First-principles data

According to hybrid DFT (HSE06), the point defect Ti_Sb in B2KO6Sb [#148] (1 out of 4) (remark: doubtful: two programs disagree under PBEsol) has an energy of substitution of -2.38 eV.

At the DFT (PBEsol) level, the point defect Sb_Bi in AlBiO3 [#99] (1 out of 8) shows an energy of substitution of 0.20 eV.